First-principles data

crystal	symmetry	case	theory	result
Ag3Zn6Ga2BO12	I222, no. 23	+0.75% equibiaxial strain in (010)	SOGGA11	energy relative to the unstrained cell 0.283 meV/atom; mean in-plane stress, positive in tension 0.634 GPa
La2AgSb2O	C2/m, no. 12	-	SevenNet-0 (machine-learned potential)	lowest optical phonon at the zone centre (negative if imaginary) 37.54 cm⁻¹
In8P3Sb5	P3m1, no. 156	-	PBEsol	volume 31.0 Å³ per atom
HfTi2PdNi3As4	Pm, no. 6	-	LAK	density of states within about 0.4 eV of the Fermi level 0.344 states/eV per atom